Computed values

According to r2SCAN, an O atom (bonded to 2 In and 1 Zn; 3.53 Å from the defect) at an O vacancy (charge +2; the missing O was bonded to 1 In, 1 Ga and 1 Zn; nearest metals Ga at 2.1 Å, Zn at 2.1 Å, In at 2.5 Å, Ga at 3.0 Å and Zn at 3.4 Å) in InGaZnO4 (amorphous) (remark: such values missed their lab check; a learned potential made the glass) has a ¹⁷O C_Q of 5.07 MHz and an EFG asymmetry parameter η of 0.75.